[PET-OMAD-S (machine-learned potential)] TaMoS2Se2, point defect I_S (next to 2 Mo and 1 Ta) in a sheet, site fraction 1/12: substitution energy = 0.5 eV
[PBEsol] orthorhombic PuOsB2 (Pnma), point defect Ta_Pu, site fraction 1/8: substitution energy = 0.6 eV
[PBEsol] orthorhombic YPd4Au3 (Pmma), point defect Ag_Pd (site 1 of 2), site fraction 1/16: substitution energy = 0.4 eV
[PBEsol+D3(BJ)] BaSbGaS4 (P21/m), Ge substituting for Ga, 1 in 4 (remark: doubtful: it includes the strain energy of another functional's geometry): substitution energy = 1.3 eV